Simulation summary

According to r2SCAN-D4//PBE0-D3(BJ), the gas-phase reaction Al(NMe2)(OH)2 → Al(OH)2 + NMe2 (remark: not checked against measurements) has a ΔH_diss(298 K) of the bond of 353.2 kJ/mol. According to rev-vdW-DF2, H loss from cyclo[C(CH2CH3)(O)CHCCHCH]* to the surface, giving cyclo[C(CH2CH3)(O)CCCHCH]* + H*, on Rh(211) has a dTS(C-H), breaking bond of 1.55 Å, a modulus of the imaginary harmonic frequency of the transition structure on a rigid slab of 748 cm-1, a transition-state net Bader charge of the adsorbate of -0.78 e and a zero-point energy correction to the forward activation energy of -0.14 eV. According to HISS, an O vacancy in amorphous In-Ga-Zn oxide (In:Ga:Zn = 3:2:1) (174-atom sample no. 4) (remark: a learned potential made the glass; not checked against measurements; corrected for the glass's own relaxation; a lower path may be missing) has a minimax barrier for long-range diffusion starting at the lowest-energy site, charge state +2 of 1.77 eV. According to DFT (LDA), Cr-doped antipolar orthorhombic Pbca ZrO2 with 12.5% Cr on the cation sites and 3.12% charge-compensating O vacancies on the O sites (fully relaxed Zr28Cr4O62 supercell, one special quasi-random structure) (remark: not checked against measurements) has a minimum pseudocubic lattice parameter of 4.976 Å, a second-longest pseudocubic lattice parameter of 4.994 Å and a pseudocubic long-axis length of 5.152 Å. At the harmonic transition-state theory on r2SCAN+rVV10//rev-vdW-DF2 level, the reaction Ir(MeCp)(cod)* → Ir(cyclo[CCH2CH2CHCHCH2CH2CH])(MeCp)* + H* on Ir(211) (cod: 1,5-cyclooctadiene) (remark: the same calculation in rev-vdW-DF2 missed its lab check on barriers) shows a log10(k1/s⁻¹), forward step, T = 200 °C of 11.2, a log10(k1/s⁻¹), forward step, T = 300 °C of 11.5, a log10(k1/s⁻¹), forward step, T = 400 °C of 11.8, a log10 of the reverse rate constant in s⁻¹ at 300 °C, per site at unit coverages of -4.8 and a log10 γ at 300 °C, γ = reaction probability per gas-surface collision of 0.0. At the rev-vdW-DF2 level, Al(C2H5)2Cp adsorbed on Al/Co-terminated CoAl(110) (remark: this method missed its lab check on binding energies) shows a harmonic free energy of adsorption at 10 Pa and 200 °C of -1.47 eV, a harmonic free energy of adsorption at 10 Pa and 300 °C of -1.13 eV and a harmonic free energy of adsorption at 10 Pa and 400 °C of -0.79 eV. At the ωB97M-V//ωB97X-D3(BJ) level, the gas-phase dissociation GaMe2(NSi2H6)⁺ → GaMe2⁺ + NSi2H6 (remark: not checked against measurements) shows a D(0 K) of 1.62 eV. According to r2SCAN+rVV10, the reaction Si-O + H2O → Si-OH + H-O of one molecule with one Si-O bond in porous OSG (SiCOH) network of composition Si27C18O45H54 with three Si atoms for every two methyl groups (transition state for one representative 1.62 Å bond, attacked Si coordinated to 3 O and 1 C, leaving O coordinated to 2 Si at 141° to that bond) (remark: the glass is a bond-switching model) has a Bader effective charge of the Si being attacked of 3.15 e, an atoms-in-molecules (AIM) net charge of the leaving oxygen of -1.54 e, a q_Bader(O of the molecule) of -1.38 e and a Bader charge of the transferred hydrogen of 0.66 e. At the DFT-r2SCAN level, the point defect B(i) in quartz (silica) in P3_221 (charge +3, atom: B with 4 O at 1.50 to 1.51 Å, part of the defect) shows a ground-state q_Bader(B) of 2.38 e. At the DFT-r2SCAN level, a Zn atom (bonded to 4 O; 2.82 Å from the defect) at interstitial H (charge +1; as a hydroxyl; nearest metals Zn at 2.6 Å, Ga at 2.7 Å, Zn at 2.8 Å, Zn at 2.8 Å and In at 2.9 Å) in a-In–Ga–Zn–O with cation ratio In:Ga:Zn = 5:1:6 (remark: not checked against measurements; a learned potential made the glass; without the cell's charged background, about 0.2 eV higher per unit of positive charge; with the core hole its sign may differ) shows an initial-state Zn 1s binding energy relative to the average for zinc in the defect-free film of -0.52 eV and an initial-state ΔBE(Zn 1s) vs. the same atom without the defect of 0.15 eV. According to CCSD(T)//PBE0-D3(BJ), the gas-phase reaction BaMe2 → BaMe + Me (remark: not checked against measurements) has a ΔH_diss(298 K) of the bond of 189.8 kJ/mol. At the RPBE//r2SCAN+rVV10 level, the etch reaction 1/2 Y2O3(s) + 3 HCl(g) + 2 CO(g) → YCl3(CO)2(g) + 1.5 H2O(g) of bulk crystalline Y2O3 in Ia-3 (remark: only r2SCAN+rVV10 has a lab check's verdict) shows a total reaction energy per atom removed of -0.63 eV.